Formula & Symmetry & Method & Lattice parameter along the a axis [Å] & Unit-cell parameter c [Å] & Theoretical density [g/cm3] & ⟨d_NN⟩ [Å] & Minimum distance from S to its nearest neighbors [Å] & First-shell S bond distance (max.) [Å] \\
\hline
HgZnSSe & No. 156 & PBEsol & 4.024 & 6.785 & 6.580 & 2.441 & 2.411 & 2.504 \\